Calculated properties

r²SCAN on HSE06 geometries predicts that the Ga-C pair (Ga_Si–C_i) in elemental silicon-I (charge 0, spin 1/2, about C2v symmetry, nucleus: Si with 4 Si at 2.34 to 2.36 Å, 5.25 Å from the atom with the most spin, mean of 4 alike) (remark: the isotropic part lacks core polarization) has a ²⁹Si isotropic hyperfine coupling constant of -13.6 MHz and a silicon-29 dipolar hyperfine coupling constant (A∥ − A_iso)/2 of -1.47 MHz.